{"formula": "monoclinic C₂₄H₁₄N₂O₂Se₂", "sg": "#14", "xc": "HSE06+D3", "remark": "doubtful: two programs disagree under rVV10", "electron effective mass [m₀]": 4.54}
{"formula": "rhombohedral C₄F₆", "sg": "#166", "case": "pressurized to 1.5 GPa", "xc": "TASK", "remark": "doubtful", "electron effective mass [m₀]": 5.99}
{"formula": "RbCNS", "sg": "Pbcm", "xc": "LDA", "remark": "doubtful", "electron effective mass [m₀]": 1.17}
{"formula": "orthorhombic Zn₅MgO₆", "sg": "#21", "case": "ε_biax = +1.6% in the (010) plane, all other strains zero", "xc": "vdW-DF-cx", "electron effective mass [m₀]": 0.19}
{"formula": "tetragonal Mg₄BeSe₅", "sg": "#82", "xc": "r2SCAN", "electron effective mass [m₀]": 0.21}
{"formula": "orthorhombic RuF₂Cl₂", "sg": "#65", "xc": "PBEsol", "remark": "not the ground state; doubtful: the gap is so narrow that the bands may be inverted", "electron effective mass [m₀]": 2.17}
{"formula": "rock-salt SrO", "sg": "Fm-3m", "xc": "rev-vdW-DF2", "electron effective mass [m₀]": 0.51, "experiment": "electron mass 0.77 m_e (polaron, Hall mobility)"}
{"formula": "rhombohedral AlY₃Te₆", "sg": "#148", "xc": "PBEsol", "remark": "doubtful: the gap is so narrow that the bands may be inverted", "electron effective mass [m₀]": 0.41}
{"formula": "Sr5Se2S2Te", "sg": "Immm", "xc": "PBEsol", "remark": "doubtful", "electron effective mass [m₀]": 0.40}
{"formula": "rhombohedral ZrBi₂SnO₆", "sg": "#146", "xc": "r2SCAN", "electron effective mass [m₀]": 0.64}
{"formula": "CsCl-type CsBr", "sg": "#221", "xc": "WC", "electron effective mass [m₀]": 0.31}
{"formula": "trigonal MgTlSbBr₆", "sg": "#149", "case": "pressurized to 0.5 GPa", "xc": "v2-sregTM", "electron effective mass [m₀]": 1.11}
{"formula": "C4H8N3O4P", "sg": "P1", "xc": "r2SCAN+D3(BJ)", "remark": "doubtful", "electron effective mass [m₀]": 4.68}
{"formula": "rhombohedral Ti₃Si₄C₇", "sg": "#160", "case": "(0001)-plane biaxial strain: +0.8%", "xc": "r2SCAN", "remark": "doubtful", "electron effective mass [m₀]": 0.82}
{"formula": "Sr2Ba2Mg2P2BiSb", "sg": "Cm", "xc": "HSE06", "remark": "doubtful", "electron effective mass [m₀]": 0.39}
{"formula": "monoclinic C₄H₃BrN₂", "sg": "#14", "xc": "HSE06+D3(BJ)", "electron effective mass [m₀]": 3.54}